First-principles data

## NbCu$_2$Ir (P4/mmm)
PBEsol results
elastic constant C$_{13}$: 182.5 GPa
elastic constant C$_{33}$: 226.2 GPa
elastic constant C$_{44}$: 81.06 GPa
isotropically averaged Drude plasma energy: 5.497 eV
free-carrier plasma energy in the ab plane: 6.172 eV
ħω_p,c: 3.803 eV

## AlB2-type NbB$_2$
PBEsol results
elastic constant C$_{13}$: 197.0 GPa
elastic constant C$_{33}$: 464.1 GPa
elastic constant C$_{44}$: 235.4 GPa
ν$_H$: 0.210
longitudinal sound velocity v$_l$ (polycrystalline): 9.225 km/s
aggregate shear-wave velocity V$_S$: 5.586 km/s